Calculated properties

1. a-InGaZnO4 obtained at a quenching rate of 3 K ps⁻¹, Ga atom (bonded to 4 O; 2.87 Å from the defect) at interstitial H (charge -1; as H on metal; nearest metals In at 1.8 Å, Ga at 2.7 Å, Zn at 2.9 Å, Ga at 2.9 Å and In at 2.9 Å): r²SCAN (remark: such values missed their lab check; a learned potential made the glass; usually not the lowest form at this charge; includes a lasting rearrangement of the glass) quadrupole coupling C_Q of ⁷¹Ga 10.9 MHz, field-gradient asymmetry η 0.59